According to PBE+D3(BJ), HfSSe (P$\bar{3}$m1, #164) (ordered, space group P$\bar{3}$m1, 38% unlike pairs) has an energy relative to the P3m1 order with 38% unlike pairs of -2.871 meV/atom.

At the LDA level, CdGeBr$_6$ (R3, #146) (remark: doubtful: it includes the strain energy of another functional's geometry) shows a formation energy of -0.89 eV per atom.